Simulation summary

| Crystal | Space group | Functional | Volume-specific absorption cross-section σ_abs/V of a small sphere in H₂O (400–700 nm) [μm²/μm³] | Volume-specific absorption cross-section σ_abs/V of a small sphere in H₂O (700–1350 nm) [μm²/μm³] |
|---|---|---|---|---|
| HfTi3As2P2 | P3m1 | r2SCAN meta-GGA | 13 | 5.4 |